DFT results

amorphous InGaZnO4 (cooled at 3 K/ps), O atom (of a hydroxyl; neighbours Ga at 1.94 Å (which has 4 O), In at 2.29 Å (5 O), In at 2.59 Å (6 O); H at 0.976 Å; 0.98 Å from the defect) at an O vacancy holding two H (charge +2; as one H on metal and a hydroxyl; the missing O was bonded to 2 In, 1 Ga and 1 Zn; nearest metals Ga at 1.9 Å, Zn at 2.1 Å, In at 2.3 Å, In at 2.5 Å and Zn at 3.3 Å); r2SCAN (remark: not checked against measurements; a learned potential made the glass; without the cell's charged background, about 0.2 eV higher per unit of positive charge; with the core hole its sign may differ); initial-state contribution to the O 1s binding energy shift from the average over O atoms in the defect-free film 1.29 eV; ΔE_B(O 1s, initial state) with respect to the same site in the defect-free cell 1.45 eV